1. Ca5Zn2Al (space group Fmmm), Hg(Zn) center, 1 of 8 replaced: HSE06 DOS within ~0.4 eV of E_F 0.587 states/eV per atom
2. ZrTi2N4 (space group Cmcm), Ta(Ti) center, 1 of 12 replaced: PBEsol DOS within ~0.4 eV of E_F 0.082 states/eV per atom
3. FeNi3S4 (space group P-43m), neutral V(Fe) center, 32-atom host supercell: MGGAC (remark: doubtful) DOS within ~0.4 eV of E_F 0.538 states/eV per atom, spin polarization P close to the Fermi level 62.72 %, cell spin magnetic moment 4.018 Bohr magnetons, max. atomic spin moment m_s 2.672 Bohr magnetons
4. La3Pd4Ge4 (space group C2/m), Ga substituting for Ge (5-fold site), 1 in 12: r²SCAN+SOC DOS within ~0.4 eV of E_F 0.606 states/eV per atom